| crystal | symmetry | system | functional | N(E) within ~0.2 eV of EF [states/eV per atom] |
|---|---|---|---|---|
| Hf3Te | I-4, #82 | (110) facet, 7.9 Å thin film | MS1 | 0.850 |
| CeO | Fm-3m, #225 | (001) facet, 12.3 Å thin film | DFT (LDA) | 2.491 |